First-principles data

crystal; symmetry; case; theory; result
KLiWO4; Cc; -; r²SCAN; bulk modulus 19 GPa
SrBeS2; I-42d; S vacancy; the study of a defect in DD-RSH-CAM (in r2SCAN's lattice); "DD-RSH-CAM depth of the anion-vacancy donor level below the CBM 1.63 eV; DD-RSH-CAM depth of the defect's deepest level from the nearer band edge 1.71 eV"
Lu17Ga18HfO53N; P3m1; -; r²SCAN; formation energy per atom -2.94 eV per atom
Ca2WTeO8; P2/c; -; r²SCAN; calculated minimum direct band gap 3.26 eV
Ti4Al3Si; I4/mmm; -; r²SCAN; formation energy per atom -0.48 eV per atom
Na3Ge3SbSi2O14; P321; -; r²SCAN; "calculated density 4.05 g/cm^3; decomposition energy (negative if stable) 26 meV atom⁻¹; E_coh per atom 5.05 eV per atom"
Cu4Ga3AlTe8; P-4m2; -; r2SCAN+rVV10; formation energy per atom -0.33 eV per atom
SrLu2Hf4S12; P-31m; -; r²SCAN; "rigidity modulus 20 GPa; Young's modulus 49 GPa"
Ru5ZnAl7(231) surface; P-1; -; r²SCAN; work function φ 4.76 eV
ZnBe3Te4; P63mc; -; DD-r2SCANH with spin-orbit coupling; calculated electronic band gap 2.50 eV
Li2GaBS4; I-4; -; HSE; V/N 17.4 Å^3/atom
Sc5AsS6; P1; -; r2SCANh; formation energy per atom -2.11 eV per atom